Compound & Symmetry & Case & Theory & Remark & Result \\
\hline
orthorhombic Ba3SrSb4O14 & Amm2, No. 38 & - & HSE06 & - & computed band gap 0.00 eV \\
monoclinic Y2Sc3GaN6 & C2/m, No. 12 & - & HSE06 & - & computed smallest direct gap 1.599 eV \\
cubic MgCd3Te4 & Pm-3m, No. 221 & - & PET-OMat-S (machine-learned potential) & - & volume 28.4 Å³ per atom \\
cubic Y4IrIn & F-43m, No. 216 & - & MS-B86bl & - & density of states within about 0.4 eV of the Fermi level 0.824 states/eV per atom \\
tetragonal NbPt3Al2 & P4/mmm, No. 123 & (101)-oriented surface, film thickness 10.9 Å & HSEsol+SOC & doubtful: it includes the strain energy of another functional's geometry & surface energy 2.31 J/m² \\
cubic Ti2Rh6B & Fm-3m, No. 225 & (111)-oriented surface, film thickness 13.5 Å & BLYP & - & density of states within about 0.2 eV of the Fermi level 0.833 states/eV per atom \\
tetragonal Sr2MgAu4Ge3 & P-4m2, No. 115 & neutral O interstitial defect (O(i)), 30-atom simulation cell & r²SCAN & - & density of states within about 0.4 eV of the Fermi level 0.354 states/eV per atom \\
monoclinic MoVS4 & Cm, No. 8 & ultrathin sheet, 1L nanosheet & HSE06+D3(BJ) & - & work function 6.14 eV \\
rhombohedral MgZn6Se5Te2 & R3m, No. 160 & Fe-for-Zn substitution (FeZn) (site 2 of 6), 1 of 18 replaced & r²SCAN & - & computed widest gap near the Fermi level 0.560 eV; computed gap between filled and empty levels 0.560 eV \\
tetragonal ScZrRuGa & P4mm, No. 99 & - & PET-OMAD-S (machine-learned potential) & - & formation energy -0.61 eV per atom \\
monoclinic Hg3Zn5S8 & Pm, No. 6 & neutral S monovacancy (VS) (site 2 of 8), 32-atom simulation cell, with respect to the elemental phases & AM05 & doubtful: it includes the strain energy of another functional's geometry & formation energy 2.18 eV \\
laurionite-type BaHOCl & - & (010)-oriented surface, film thickness 9.5 Å & HSE12 & - & computed smallest direct gap 6.113 eV \\
Sr3CaO4 & Pm-3m & neutral Ca-on-Sr antisite, 32-atom cell & HSE06 & - & mean outward shift of the defect site's first shell of neighbours -0.066 Å; largest shift of a host atom 0.070 Å \\
triclinic Ir4P3N5 & P1, No. 1 & - & LDA & - & volume 11.0 Å³ per atom \\
rhombohedral YCsSe2 & R-3m, No. 166 & - & PBEsol & - & volume 31.2 Å³ per atom \\
monoclinic Rb2Ag2ZrSe2Te2 & C2, No. 5 & Ba-for-Rb substitution (BaRb), 1 of 8 replaced & MACE-MPA-0 (machine-learned potential) & - & substitution energy -1.13 eV \\
tetragonal Cr4Ru & I4/m, No. 87 & (100)-oriented surface, film thickness 12.8 Å & r²SCAN & - & density of states within about 0.2 eV of the Fermi level 1.031 states/eV per atom \\
monoclinic Co2Hf3Ge4 & C2/m, No. 12 & Si-for-Ge substitution (SiGe) (3-fold site), 1 of 16 replaced & HSE06 & - & spin polarisation near the Fermi level 2.46 %; largest spin moment on one atom 1.344 μB \\
tetragonal Nb3Si2 & P4/mbm, No. 127 & Fe-for-Nb substitution (FeNb) (4-fold site), doped with 16.7% iron & AM05 & - & density of states within about 0.4 eV of the Fermi level 0.643 states/eV per atom; spin polarisation near the Fermi level -13.46 %; net spin moment of the cell 1.925 μB; largest spin moment on one atom 1.981 μB \\
monoclinic CdSbP & C2, No. 5 & Bi-for-Sb substitution (BiSb), 1 of 8 replaced & SevenNet-0 (machine-learned potential) & - & substitution energy 0.25 eV \\
Na2AgBi3ZrS8 & C2/m & - & r²SCAN & - & hole mass (harmonic mean over directions) 0.340 m_e; energy of mixing from Ag3Bi3ZrS8 and Na3Bi3ZrS8 in the R-3m structure 3.623 meV/atom \\
CaTiF6 & C2/m & (100) surface, 8.2 Å film & HSE06 & - & computed smallest direct gap 7.116 eV \\
tetragonal AlB2As3 & I-4m2, No. 119 & - & LDA & - & computed smallest direct gap 0.610 eV \\
rhombohedral Li2MgZnN2 & R3m, No. 160 & neutral Zn monovacancy (VZn), 24-atom simulation cell & r²SCAN & - & computed widest gap near the Fermi level 2.343 eV; computed gap between filled and empty levels 0.000 eV \\